Computed values

TiO2(001) (anatase, hydroxylated, terminal OH at 4.7 nm⁻²), F atom (bonded to Hf, and to Ti of the surface; one of 3 alike) of intact adsorbed HfF4, coverage 0.78 per nm²
functional: r²SCAN+rVV10
remark: the real surface's full reconstruction is left out
bond distance R(F–Hf): 2.17 Å
F–Ti bond length to the surface: 1.97 Å
height relative to the topmost heavy atom of the surface before adsorption: 0.3 Å

fluorinated monoclinic HfO2(-111), with 18.3 F per nm², surface F atom (bonded to Hf; 0.5 Å below the adsorbate-free surface's top heavy atom) beside intact adsorbed CF3COOH, coverage 0.76 per nm²
functional: r²SCAN+rVV10
remark: the surface is metastable, as it has a lower form; a bond of the surface opens
bond distance R(F–Hf): 1.91 Å